Calculated properties

AlCrN4Zn3 (#10) by r²SCAN -> formation energy per atom -0.49 eV per atom
Cr2GaGe (#129) by r²SCAN -> formation energy per atom -0.02 eV per atom
B2Co2Ni (#65) by r²SCAN -> formation energy per atom -0.13 eV per atom
Au3C3La (#166) by r²SCAN -> formation energy per atom -0.20 eV per atom
Al4Fe7Ga (#164) by r²SCAN -> formation energy per atom -0.17 eV per atom
FeO6Se2Sn (#1) by r²SCAN+U+rVV10 -> formation energy per atom -1.28 eV per atom
Nb2Si (#140), no spin by r²SCAN -> formation energy per atom -0.63 eV per atom
Hf2SiTa4W6 (#166) by r²SCAN -> formation energy per atom -0.14 eV per atom
Sc2GaN3 (P63/mmc) by r²SCAN -> formation energy per atom -1.43 eV per atom
AsSbZr (#12) by r²SCAN+rVV10 -> formation energy per atom -0.83 eV per atom
nickel tellurite (NiTeO3) (#62) by r²SCAN+U+rVV10 -> formation energy per atom -1.19 eV per atom
Hf2O7W (#4) by r²SCAN+rVV10 -> formation energy per atom -3.21 eV per atom